Relaxed structures from a DFT study of these cases:
- a Si dangling bond (backed by three N) with added SH near the interface of Si3N4 on the polar faces of GaN
- a Si dangling bond (backed by three N) near the interface of Si3N4 on the polar faces of GaN

They can include metastable forms and reference structures, such as a clean host or a free molecule. Learned potentials proposed many of the starting structures, and made any amorphous part.

A periodic cell (Ga75H21N146SSi50, charge +1, net moment 1 μB), relaxed in r2SCAN:
293
Lattice="11.4786 0 0 -0.4415 11.4701 0 -0.2932 -0.2245 23.9293" pbc="T T T"
H 7.247 10.302 0.025
N 10.159 1.229 0.451
N 0.031 6.629 0.543
N 9.186 4.403 0.697
N 1.687 0.431 0.839
N 6.994 1.964 0.795
N 3.841 2.712 0.848
N 0.762 3.563 0.847
N 6.128 4.978 0.778
N 2.167 8.856 0.834
N 10.539 9.635 0.785
N 4.303 11.089 0.788
N 3.057 5.775 0.863
N 8.304 7.353 0.929
N 5.264 8.077 0.898
N 7.418 10.402 1.014
Ga 8.736 2.496 1.265
Ga 9.233 10.97 1.325
Ga 0.405 1.675 1.369
Ga 5.694 3.166 1.422
Ga 10.953 4.873 1.431
Ga 4.748 6.263 1.426
Ga 1.785 7.029 1.37
Ga 10.133 7.841 1.353
Ga 0.843 10.183 1.392
Ga 6.532 0.273 1.456
Ga 3.37 0.899 1.465
Ga 2.585 4.087 1.474
Ga 7.846 5.561 1.469
Ga 3.917 9.335 1.5
Ga 6.998 8.613 1.564
N 0.357 1.741 3.342
N 8.797 2.505 3.275
N 10.969 4.833 3.346
N 10.107 7.848 3.313
N 9.221 10.938 3.301
N 6.534 0.198 3.406
N 3.474 0.948 3.411
N 5.656 3.26 3.376
N 2.571 4.003 3.413
N 7.875 5.55 3.386
N 4.814 6.317 3.391
N 1.693 7.09 3.353
N 3.91 9.365 3.416
N 0.816 10.124 3.364
N 7.003 8.613 3.466
Ga 1.682 0.45 3.994
Ga 10.093 1.237 3.996
Ga 7.014 1.996 3.968
Ga 3.901 2.735 4.034
Ga 0.804 3.51 4.003
Ga 9.211 4.268 3.988
Ga 6.102 5.031 4.026
Ga 3.024 5.808 3.989
Ga -0.051 6.604 4.02
Ga 8.352 7.337 4.02
Ga 2.122 8.863 4.024
Ga 10.532 9.648 3.979
Ga 7.457 10.427 4.01
Ga 5.23 8.084 4.062
Ga 4.345 11.158 4.06
N 7.009 1.989 5.937
N 9.216 4.277 5.937
N 10.531 9.65 5.938
N 1.689 0.459 5.965
N 10.095 1.226 5.959
N 3.903 2.745 5.984
N 0.81 3.512 5.958
N 6.116 5.035 5.966
N 3.022 5.808 5.952
N -0.065 6.586 5.966
N 8.345 7.347 5.96
N 5.228 8.098 5.995
N 2.131 8.879 5.973
N 7.456 10.416 5.961
N 4.344 11.162 6.003
Ga 6.561 0.21 6.599
Ga 3.447 0.968 6.622
Ga 0.381 1.733 6.625
Ga 8.765 2.495 6.587
Ga 5.675 3.246 6.594
Ga 2.578 4.027 6.601
Ga 10.981 4.792 6.591
Ga 7.886 5.556 6.564
Ga 4.785 6.303 6.601
Ga 1.713 7.089 6.594
Ga 10.104 7.881 6.601
Ga 7.006 8.627 6.577
Ga 3.895 9.373 6.613
Ga 0.81 10.154 6.622
Ga 9.218 10.914 6.609
N 8.762 2.501 8.541
N 5.67 3.241 8.548
N 10.994 4.795 8.545
N 7.883 5.57 8.503
N 4.79 6.294 8.55
N 1.72 7.094 8.537
N 6.999 8.63 8.522
N 6.55 0.197 8.563
N 3.447 0.972 8.58
N 0.392 1.73 8.601
N 2.579 4.024 8.562
N 10.111 7.91 8.552
N 3.894 9.361 8.555
N 0.82 10.155 8.597
N 9.217 10.913 8.571
Ga 9.207 4.305 9.126
Ga -0.052 6.607 9.135
Ga 8.337 7.359 9.12
Ga 5.237 8.087 9.139
Ga 10.089 1.231 9.193
Ga 6.997 1.981 9.184
Ga 3.899 2.755 9.209
Ga 0.834 3.518 9.235
Ga 6.132 5.024 9.152
Ga 3.015 5.807 9.195
Ga 2.135 8.864 9.22
Ga 7.448 10.4 9.182
Ga 4.321 11.146 9.17
Ga 1.71 0.448 9.285
Ga 10.548 9.684 9.28
N 8.348 7.382 11.038
N 10.068 1.247 11.136
N 9.2 4.345 11.053
N 6.146 4.994 11.108
N 3.009 5.81 11.146
N -0.056 6.644 11.056
N 5.249 8.052 11.081
N 4.28 11.099 11.111
N 6.997 1.962 11.156
N 3.899 2.765 11.173
N 0.828 3.532 11.237
N 2.147 8.839 11.181
N 7.436 10.396 11.153
N 1.728 0.438 11.283
N 10.559 9.749 11.319
Ga 10.964 4.876 11.639
Ga 6.484 0.153 11.704
Ga 8.777 2.567 11.693
Ga 7.877 5.629 11.713
Ga 4.802 6.258 11.698
Ga 10.095 7.905 11.728
Ga 7.004 8.593 11.7
Ga 3.932 9.288 11.741
Ga 3.505 0.973 11.849
Ga 5.677 3.225 11.753
Ga 1.676 7.058 11.812
Ga 0.351 1.719 11.853
Ga 2.599 4.06 11.9
Ga 9.131 11.004 11.859
Ga 0.929 10.109 12.006
H 0.2 1.529 13.391
N 6.098 -0.035 13.534
H 3.873 1.16 13.457
N 8.944 2.952 13.548
N 10.802 5.206 13.573
N 8.086 5.776 13.636
N 5.015 6.098 13.612
N 9.998 7.825 13.631
N 6.983 8.282 13.595
N 1.405 7.123 13.741
N 4.053 8.679 13.742
N 2.945 4.266 13.791
N 9.017 -0.001 13.936
N 5.575 3.142 13.853
H -0.012 4.537 13.988
N 1.566 9.814 13.962
H 6.548 3.381 14.079
Si 9.166 4.573 14.064
Si 8.403 7.42 14.145
H 4.263 9.619 14.114
Si 5.49 7.619 14.182
Si 4.553 4.627 14.31
Si -0.217 6.839 14.258
H 0.441 2.647 14.433
Si 5.552 1.307 14.522
Si 2.38 8.336 14.479
H 9.313 10.967 14.48
Si 6.951 11.182 14.61
Si 8.82 1.715 14.705
N 0.546 3.385 15.137
Si 2.151 3.909 15.248
N 7.226 1.381 15.255
Si 0.88 10.588 15.251
N 1.5 0.799 15.498
N 9.256 4.335 15.729
N 10.659 10.628 15.687
N 3.334 2.741 15.841
N 4.636 0.459 15.898
N 10.08 1.827 15.916
N 5.678 7.673 15.899
N 8.467 7.865 15.861
N 6.58 10.186 15.925
N -0.39 6.79 16.013
N 4.678 4.785 16.096
Si 10.627 3.441 16.172
N 2.791 8.036 16.175
Si -0.125 0.79 16.285
Si 2.996 1.161 16.263
H 9.129 5.14 16.323
N 1.941 5.249 16.387
Si 7.036 8.61 16.427
Si 9.81 7.592 16.898
Si 4.357 7.934 16.9
N 1.286 10.032 16.899
Si 5.257 10.864 16.914
H 6.369 2.006 17.028
Si 4.473 3.279 17.005
S 6.806 5.424 17.079
Si 3.397 5.385 17.24
Si 0.49 5.753 17.151
Si -0.364 10.192 17.308
N 4.238 9.577 17.533
H 6.697 4.174 17.598
N 11.088 4.194 17.617
Si 2.5 9.166 17.608
N 5.688 2.347 17.717
N 2.589 1.345 17.919
N -0.147 0.307 18.01
N 10.306 8.908 17.951
N 9.432 6.435 18.103
N 4.059 6.685 18.101
N 7.076 8.754 18.143
N 6.847 0.114 18.173
N 3.468 3.983 18.209
H 2.075 0.585 18.34
N 0.628 6.747 18.583
H 8.752 2.14 18.696
Si 8.001 5.946 18.829
Si 7.368 10.352 18.88
Si 2.65 2.703 18.958
N 9.667 2.191 19.133
Si 10.121 3.858 19.078
Si 5.912 1.251 19.169
N 2.111 8.845 19.342
Si 10.369 0.665 19.433
N 8.418 4.412 19.426
Si 10.605 6.512 19.393
N 8.974 10.659 19.509
Si 6.492 8.123 19.708
Si 10.107 9.286 19.654
Si 4.285 6.266 19.841
Si 1.62 7.261 19.949
N 4.974 -0.079 19.958
N 1.29 3.011 19.984
N 3.822 2.283 20.116
N 10.97 4.976 20.081
N 5.435 4.885 20.164
N 7.482 6.842 20.206
N 2.579 5.847 20.28
N 9.892 7.757 20.324
N 4.892 7.911 20.274
N 6.635 9.744 20.314
N 6.408 2.464 20.364
N 2.14 0.311 20.509
Si 7.135 4.016 20.484
Si 1.147 4.643 20.64
N -0.03 9.875 20.606
Si 1.716 10.055 20.592
Si 3.773 0.726 20.808
Si 4.897 3.356 20.761
Si 4.774 9.726 20.814
Si 1.124 1.578 21.078
H -0.392 10.682 21.131
N 10.988 0.913 21.152
Si 8.691 7.348 21.474
H 0.171 8.221 21.519
N 0.705 7.351 21.554
N 3.134 9.87 21.682
Si 7.252 10.08 21.92
N 8.362 0.266 22.159
N 7.36 4.289 22.203
N 0.783 4.821 22.339
N 8.179 8.714 22.309
N 4.516 3.627 22.416
N 9.546 6.008 22.357
N 5.525 10.136 22.406
H 7.569 0.792 22.549
N 4.079 0.931 22.479
Si 9.802 1.244 22.52
N 1.677 2.291 22.549
N 10.123 3.024 22.524
H 5.492 6.106 22.565
Si -0.16 6.228 22.66
Si 8.973 4.382 22.857
Si 5.779 4.713 22.966
Si 4.05 10.82 22.973
Si 3.429 2.396 23.061
Si 0.382 3.343 23.059
H 1.934 8.632 23.742
H 10.185 9.399 23.693
H 7.952 7.282 23.848
H 5.008 7.904 23.808

A periodic cell (Ga75H21N146SSi50, charge +2), relaxed in r2SCAN:
293
Lattice="11.4786 0 0 -0.4415 11.4701 0 -0.2932 -0.2245 23.9293" pbc="T T T"
H 7.244 10.298 0.021
N 10.165 1.23 0.448
N 0.037 6.632 0.546
N 9.192 4.404 0.7
N 6.995 1.965 0.793
N 3.847 2.712 0.844
N 0.765 3.565 0.85
N 6.126 4.979 0.776
N 2.172 8.858 0.825
N 10.54 9.636 0.776
N 4.306 11.091 0.781
N 1.688 0.442 0.887
N 3.054 5.774 0.907
N 8.303 7.352 0.925
N 5.265 8.078 0.89
N 7.419 10.402 1.008
Ga 8.738 2.498 1.265
Ga 9.232 10.969 1.322
Ga 0.385 1.691 1.38
Ga 5.7 3.169 1.425
Ga 10.953 4.877 1.435
Ga 4.77 6.269 1.426
Ga 1.771 7.043 1.381
Ga 10.129 7.842 1.351
Ga 0.838 10.167 1.386
Ga 6.537 0.273 1.454
Ga 3.397 0.903 1.471
Ga 2.581 4.064 1.481
Ga 7.848 5.56 1.469
Ga 3.922 9.338 1.496
Ga 7.001 8.614 1.562
N 0.357 1.741 3.343
N 8.796 2.504 3.271
N 10.969 4.833 3.347
N 10.107 7.848 3.307
N 9.221 10.938 3.295
N 6.534 0.198 3.401
N 3.473 0.948 3.409
N 5.656 3.258 3.374
N 2.572 4.005 3.412
N 7.874 5.55 3.383
N 4.81 6.316 3.384
N 1.694 7.09 3.352
N 3.91 9.365 3.41
N 0.816 10.127 3.352
N 7.002 8.612 3.461
Ga 1.682 0.45 3.998
Ga 10.087 1.234 3.997
Ga 7.014 1.994 3.97
Ga 3.905 2.735 4.037
Ga 0.801 3.511 4.007
Ga 9.209 4.268 3.988
Ga 6.103 5.029 4.025
Ga 3.024 5.809 3.997
Ga -0.055 6.604 4.021
Ga 8.351 7.336 4.02
Ga 2.125 8.866 4.024
Ga 10.529 9.647 3.976
Ga 7.456 10.426 4.009
Ga 5.23 8.086 4.061
Ga 4.348 11.156 4.06
N 7.007 1.988 5.934
N 9.213 4.275 5.934
N 10.53 9.649 5.932
N 1.687 0.457 5.961
N 10.092 1.224 5.955
N 3.9 2.744 5.981
N 0.809 3.51 5.956
N 6.112 5.034 5.962
N 3.02 5.807 5.951
N -0.067 6.585 5.962
N 8.343 7.345 5.956
N 5.225 8.096 5.99
N 2.128 8.878 5.967
N 7.453 10.415 5.956
N 4.342 11.161 5.999
Ga 6.56 0.208 6.599
Ga 3.445 0.965 6.622
Ga 0.378 1.73 6.625
Ga 8.763 2.494 6.588
Ga 5.674 3.245 6.594
Ga 2.575 4.025 6.603
Ga 10.977 4.791 6.59
Ga 7.884 5.555 6.563
Ga 4.783 6.302 6.602
Ga 1.709 7.088 6.594
Ga 10.101 7.88 6.6
Ga 7.004 8.625 6.576
Ga 3.893 9.371 6.611
Ga 0.806 10.152 6.622
Ga 9.215 10.911 6.607
N 8.758 2.498 8.538
N 5.665 3.239 8.545
N 10.989 4.793 8.541
N 7.878 5.567 8.499
N 4.786 6.291 8.548
N 1.714 7.091 8.534
N 10.106 7.906 8.548
N 6.995 8.627 8.518
N 3.889 9.358 8.55
N 6.546 0.194 8.559
N 3.443 0.969 8.576
N 0.388 1.727 8.595
N 2.574 4.021 8.559
N 0.815 10.152 8.593
N 9.214 10.91 8.566
Ga 9.201 4.302 9.123
Ga 6.128 5.02 9.15
Ga -0.058 6.604 9.133
Ga 8.333 7.355 9.118
Ga 5.234 8.086 9.135
Ga 10.085 1.227 9.19
Ga 6.993 1.978 9.181
Ga 3.895 2.752 9.207
Ga 0.826 3.514 9.231
Ga 3.01 5.804 9.19
Ga 2.131 8.861 9.216
Ga 7.444 10.397 9.18
Ga 4.317 11.143 9.167
Ga 1.705 0.445 9.281
Ga 10.542 9.68 9.278
N 9.194 4.342 11.049
N 8.343 7.377 11.036
N 10.064 1.242 11.131
N 6.139 4.989 11.106
N 3.002 5.804 11.141
N -0.063 6.638 11.055
N 5.245 8.05 11.076
N 7.431 10.393 11.15
N 4.274 11.096 11.106
N 6.991 1.958 11.153
N 3.892 2.76 11.171
N 0.819 3.526 11.231
N 2.14 8.833 11.176
N 1.72 0.433 11.274
N 10.55 9.743 11.316
Ga 10.956 4.871 11.639
Ga 6.478 0.15 11.699
Ga 8.773 2.562 11.686
Ga 7.87 5.624 11.708
Ga 4.795 6.256 11.686
Ga 10.087 7.899 11.727
Ga 7.001 8.59 11.696
Ga 3.927 9.286 11.733
Ga 3.496 0.965 11.848
Ga 0.345 1.713 11.85
Ga 5.671 3.22 11.751
Ga 1.669 7.053 11.803
Ga 2.589 4.052 11.883
Ga 9.125 11.002 11.857
Ga 0.919 10.105 11.992
H 3.839 1.142 13.448
H 0.206 1.524 13.391
N 6.097 -0.035 13.532
N 8.949 2.946 13.537
N 10.794 5.2 13.576
N 8.077 5.77 13.636
N 5.001 6.098 13.596
N 9.992 7.813 13.631
N 6.981 8.277 13.592
N 1.404 7.11 13.739
N 4.045 8.678 13.732
N 2.929 4.264 13.786
N 9.02 -0.003 13.929
N 5.561 3.137 13.856
H -0.024 4.527 13.992
N 1.544 9.794 13.956
H 6.533 3.385 14.083
Si 9.158 4.563 14.066
H 4.255 9.616 14.109
Si 8.396 7.414 14.153
Si 5.484 7.621 14.174
Si 4.546 4.633 14.319
Si -0.225 6.828 14.264
H 0.427 2.646 14.445
Si 5.571 1.309 14.523
Si 2.379 8.33 14.472
H 9.312 10.963 14.475
Si 6.956 11.178 14.604
Si 8.823 1.718 14.704
N 0.531 3.385 15.148
Si 0.864 10.569 15.248
N 7.23 1.379 15.25
Si 2.133 3.918 15.262
N 1.495 0.778 15.498
N 9.239 4.317 15.726
N 10.646 10.62 15.69
N 3.301 2.731 15.833
N 4.641 0.464 15.89
N 10.077 1.822 15.922
N 5.669 7.694 15.883
N 8.465 7.853 15.87
N 6.592 10.191 15.926
N -0.393 6.791 16.02
N 4.622 4.795 16.054
Si 10.611 3.442 16.187
N 2.792 8.037 16.168
Si -0.131 0.784 16.281
Si 2.997 1.145 16.25
H 8.958 5.057 16.35
N 1.924 5.259 16.384
Si 7.036 8.608 16.427
Si 9.808 7.581 16.911
Si 4.36 7.93 16.894
N 1.278 10.018 16.895
Si 5.268 10.873 16.906
H 6.381 2.043 17.031
Si 4.473 3.306 16.964
Si 3.4 5.393 17.207
S 6.809 5.522 17.24
Si 0.481 5.754 17.157
Si -0.369 10.188 17.308
N 4.235 9.584 17.516
N 11.082 4.198 17.631
Si 2.502 9.166 17.604
N 5.67 2.359 17.7
H 6.546 4.311 17.781
N 2.582 1.34 17.909
N -0.136 0.305 18.011
N 10.306 8.906 17.96
N 9.478 6.448 18.149
N 4.033 6.694 18.097
N 7.083 8.764 18.144
N 6.845 0.125 18.17
N 3.47 3.99 18.189
H 1.969 0.625 18.281
N 0.659 6.752 18.591
H 8.77 2.154 18.706
Si 2.675 2.703 18.942
Si 8.051 5.942 18.873
Si 7.369 10.363 18.878
N 9.687 2.195 19.141
Si 10.145 3.862 19.106
Si 5.898 1.267 19.158
N 2.13 8.848 19.342
Si 10.378 0.667 19.433
Si 10.647 6.527 19.419
N 8.478 4.423 19.506
N 8.981 10.665 19.511
Si 6.519 8.121 19.707
Si 10.115 9.297 19.656
Si 4.309 6.263 19.827
Si 1.657 7.259 19.948
N 4.987 -0.092 19.957
N 1.335 3.012 20.001
N 3.871 2.269 20.076
N 11.027 4.983 20.093
N 5.456 4.891 20.177
N 7.525 6.865 20.241
N 2.609 5.846 20.299
N 4.915 7.906 20.266
N 6.652 9.745 20.318
N 6.43 2.466 20.359
N 9.924 7.771 20.35
N 2.155 0.314 20.509
Si 7.163 4.01 20.503
N -0.015 9.88 20.603
Si 1.733 10.057 20.589
Si 1.201 4.648 20.652
Si 3.79 0.723 20.797
Si 4.917 3.359 20.752
Si 4.793 9.72 20.81
Si 1.138 1.576 21.077
H -0.376 10.686 21.134
N 11.001 0.916 21.154
Si 8.71 7.364 21.496
H 0.2 8.224 21.526
N 0.724 7.349 21.555
N 3.146 9.862 21.683
Si 7.269 10.09 21.921
N 8.37 0.279 22.155
N 7.365 4.287 22.221
N 8.211 8.739 22.328
N 4.514 3.626 22.407
N 0.813 4.82 22.354
N 9.566 6.009 22.361
N 5.539 10.136 22.406
H 7.574 0.809 22.533
N 4.088 0.93 22.471
Si 9.81 1.25 22.514
N 10.135 3.03 22.524
N 1.68 2.276 22.563
H 5.49 6.108 22.569
Si -0.144 6.227 22.663
Si 8.981 4.387 22.863
Si 5.781 4.714 22.962
Si 4.061 10.817 22.965
Si 3.441 2.391 23.057
Si 0.386 3.34 23.06
H 1.94 8.627 23.733
H 10.17 9.394 23.685
H 7.948 7.281 23.844
H 5.012 7.907 23.8

A periodic cell (Ga75H21N146SSi50, charge +2), relaxed in r2SCAN:
293
Lattice="11.4786 0 0 -0.4415 11.4701 0 -0.2932 -0.2245 23.9293" pbc="T T T"
H 7.25 10.292 0.025
N 10.163 1.23 0.457
N 0.035 6.634 0.556
N 9.191 4.402 0.699
N 6.999 1.963 0.796
N 3.852 2.716 0.845
N 6.135 4.977 0.791
N 2.172 8.858 0.834
N 10.542 9.638 0.785
N 4.309 11.089 0.786
N 1.69 0.44 0.874
N 0.766 3.564 0.86
N 3.06 5.775 0.899
N 8.306 7.354 0.933
N 5.268 8.078 0.898
N 7.421 10.402 1.013
Ga 8.739 2.499 1.272
Ga 9.234 10.969 1.329
Ga 0.395 1.685 1.383
Ga 5.702 3.164 1.431
Ga 10.954 4.878 1.438
Ga 4.767 6.268 1.432
Ga 1.778 7.039 1.38
Ga 10.133 7.845 1.358
Ga 0.842 10.175 1.392
Ga 6.538 0.272 1.458
Ga 3.39 0.904 1.468
Ga 2.587 4.07 1.482
Ga 7.856 5.562 1.477
Ga 3.922 9.338 1.501
Ga 7.002 8.615 1.568
N 0.356 1.742 3.35
N 8.797 2.507 3.279
N 10.106 7.851 3.316
N 9.22 10.94 3.303
N 6.535 0.199 3.408
N 3.476 0.95 3.413
N 5.657 3.259 3.383
N 2.574 4.005 3.418
N 10.969 4.836 3.351
N 7.877 5.553 3.391
N 4.814 6.319 3.393
N 1.695 7.091 3.356
N 3.912 9.367 3.418
N 0.817 10.127 3.362
N 7.002 8.614 3.469
Ga 1.684 0.452 3.998
Ga 10.088 1.236 4
Ga 7.016 1.996 3.973
Ga 3.905 2.735 4.04
Ga 0.802 3.513 4.006
Ga 9.211 4.27 3.993
Ga 6.105 5.032 4.028
Ga 3.025 5.81 3.996
Ga -0.054 6.607 4.023
Ga 8.352 7.339 4.026
Ga 2.125 8.866 4.025
Ga 10.529 9.65 3.98
Ga 7.457 10.428 4.014
Ga 5.231 8.088 4.066
Ga 4.348 11.159 4.064
N 7.007 1.991 5.941
N 9.213 4.28 5.941
N 10.525 9.652 5.939
N 1.688 0.46 5.97
N 10.089 1.226 5.962
N 3.901 2.744 5.991
N 0.807 3.515 5.958
N 6.113 5.038 5.967
N 3.02 5.81 5.955
N -0.068 6.589 5.967
N 8.341 7.35 5.965
N 5.225 8.1 6
N 2.129 8.88 5.972
N 7.452 10.418 5.965
N 4.343 11.164 6.009
Ga 6.562 0.213 6.602
Ga 3.446 0.966 6.626
Ga 0.374 1.736 6.618
Ga 8.763 2.499 6.591
Ga 5.676 3.25 6.593
Ga 2.573 4.029 6.599
Ga 10.976 4.796 6.592
Ga 7.883 5.559 6.567
Ga 4.784 6.304 6.603
Ga 1.709 7.091 6.593
Ga 10.099 7.883 6.604
Ga 7.004 8.63 6.584
Ga 3.893 9.374 6.614
Ga 0.803 10.151 6.616
Ga 9.212 10.914 6.615
N 8.757 2.507 8.544
N 5.668 3.246 8.548
N 10.988 4.798 8.544
N 7.876 5.574 8.505
N 1.712 7.097 8.535
N 6.994 8.637 8.531
N 6.548 0.204 8.57
N 3.445 0.967 8.6
N 0.379 1.735 8.592
N 2.571 4.025 8.561
N 4.786 6.294 8.551
N 10.102 7.911 8.555
N 3.888 9.364 8.561
N 0.806 10.148 8.59
N 9.206 10.914 8.579
Ga 9.201 4.312 9.129
Ga -0.059 6.609 9.134
Ga 8.33 7.359 9.126
Ga 5.234 8.087 9.137
Ga 1.68 0.443 9.247
Ga 10.078 1.233 9.193
Ga 6.996 1.99 9.188
Ga 3.9 2.769 9.187
Ga 0.822 3.52 9.231
Ga 6.13 5.028 9.156
Ga 3.008 5.811 9.188
Ga 2.126 8.864 9.217
Ga 7.437 10.405 9.2
Ga 4.334 11.138 9.166
Ga 10.534 9.682 9.283
N 8.338 7.383 11.045
N 10.058 1.248 11.134
N 9.193 4.355 11.056
N 6.138 4.995 11.113
N 2.998 5.807 11.135
N -0.065 6.646 11.055
N 5.241 8.057 11.076
N 4.295 11.096 11.143
N 6.999 1.979 11.159
N 3.898 2.762 11.174
N 0.814 3.528 11.231
N 2.136 8.842 11.178
N 7.408 10.412 11.181
N 1.692 0.425 11.26
N 10.541 9.752 11.323
Ga 3.465 0.963 11.635
Ga 10.955 4.881 11.645
Ga 8.783 2.58 11.695
Ga 7.868 5.63 11.731
Ga 4.79 6.261 11.684
Ga 10.085 7.904 11.732
Ga 6.995 8.595 11.706
Ga 3.919 9.271 11.742
Ga 6.489 0.195 11.752
Ga 5.683 3.233 11.772
Ga 1.667 7.055 11.806
Ga 0.33 1.724 11.853
Ga 2.577 4.062 11.891
Ga 9.114 11.011 11.872
Ga 0.907 10.096 12.008
H 0.22 1.498 13.392
H 3.743 1.188 13.536
N 9.011 2.954 13.547
N 6.098 0.216 13.61
N 10.812 5.215 13.581
N 4.994 6.115 13.587
N 9.995 7.826 13.634
N 6.98 8.266 13.59
N 8.087 5.765 13.662
N 1.403 7.131 13.732
N 4.052 8.695 13.733
N 2.937 4.258 13.757
N 8.979 0.035 13.917
N 5.5 3.112 13.859
H 0.007 4.546 13.992
N 1.561 9.823 13.96
Si 9.188 4.576 14.088
Si 8.401 7.42 14.149
H 4.255 9.618 14.141
H 6.474 3.207 14.167
Si 5.487 7.621 14.174
Si 4.53 4.656 14.301
Si -0.216 6.845 14.263
Si 5.03 1.325 14.396
H 0.462 2.639 14.454
Si 2.376 8.339 14.467
H 9.23 10.956 14.474
Si 7.348 -0.128 14.703
Si 8.993 1.727 14.705
N 0.576 3.401 15.125
Si 2.185 3.9 15.233
Si 0.864 10.562 15.265
N 1.497 0.769 15.531
N 7.483 1.439 15.47
N 10.643 10.617 15.707
N 3.356 2.659 15.79
N 9.284 4.329 15.756
N 10.184 1.844 15.936
N 5.667 7.68 15.885
N 8.461 7.859 15.865
N 6.526 10.197 15.888
N 4.587 0.44 15.954
N 4.586 4.786 16.024
N -0.385 6.8 16.02
Si 10.683 3.46 16.195
N 2.789 8.035 16.157
Si -0.095 0.766 16.323
Si 2.939 1.148 16.36
H 9.168 5.116 16.379
N 1.934 5.244 16.373
H 7.277 5.608 16.423
Si 7.026 8.614 16.416
H 7.433 1.565 16.474
Si 4.49 3.288 16.948
Si 9.803 7.582 16.91
Si 4.35 7.915 16.89
N 1.273 9.997 16.905
Si 5.243 10.838 16.927
Si 3.407 5.392 17.187
Si 0.502 5.766 17.16
Si -0.373 10.165 17.323
N 4.222 9.561 17.533
N -0.345 4.201 17.643
S 6.579 5.456 17.555
Si 2.486 9.136 17.623
N 5.489 2.208 17.734
N -0.126 0.281 18.04
N 2.494 1.371 17.976
N 10.288 8.897 17.972
N 9.472 6.409 18.112
N 3.975 6.708 18.1
N 7.089 8.77 18.132
N 6.861 0.085 18.151
N 3.463 3.992 18.174
H 1.844 0.689 18.344
N 0.66 6.771 18.585
Si 8.079 5.921 18.898
Si 7.385 10.343 18.883
Si 2.643 2.739 18.975
Si 5.903 1.222 19.087
H 8.701 2.196 19.059
N 9.712 2.194 19.125
Si 10.191 3.854 19.12
Si 10.639 6.535 19.398
N 2.121 8.848 19.36
Si 10.384 0.658 19.452
N 8.98 10.663 19.529
N 8.53 4.422 19.571
Si 6.521 8.109 19.695
Si 10.116 9.289 19.677
Si 4.274 6.291 19.826
N 4.986 -0.055 19.954
N 1.264 3.024 19.998
Si 1.637 7.266 19.968
N -0.446 5.013 20.094
N 3.752 2.334 20.189
N 6.384 2.521 20.223
N 5.436 4.924 20.177
N 7.52 6.851 20.248
N 2.596 5.852 20.311
N 9.918 7.761 20.343
N 4.91 7.915 20.254
N 6.646 9.739 20.314
N 2.15 0.312 20.534
Si 7.158 4.049 20.492
N -0.017 9.878 20.62
Si 1.728 10.061 20.605
Si 4.877 3.396 20.74
Si 1.179 4.658 20.67
Si 3.78 0.753 20.808
Si 4.793 9.726 20.812
Si 1.134 1.581 21.092
H -0.378 10.686 21.148
N 11.001 0.902 21.176
Si 8.713 7.364 21.494
H 0.194 8.231 21.543
N 0.725 7.359 21.577
N 3.155 9.865 21.683
Si 7.27 10.091 21.917
N 8.363 0.29 22.159
N 7.363 4.251 22.214
N 8.214 8.743 22.322
N 4.55 3.621 22.415
N 0.803 4.828 22.369
N 9.557 6.01 22.373
N 5.543 10.141 22.402
N 4.102 0.932 22.481
Si 9.815 1.247 22.529
N 10.141 3.027 22.53
H 7.586 0.789 22.613
N 1.688 2.292 22.566
H 5.529 6.103 22.58
Si -0.151 6.233 22.673
Si 8.988 4.381 22.859
Si 5.798 4.707 22.982
Si 4.065 10.819 22.969
Si 3.447 2.396 23.055
Si 0.391 3.345 23.071
H 1.939 8.628 23.741
H 10.176 9.398 23.694
H 5.013 7.906 23.807
H 7.953 7.279 23.852
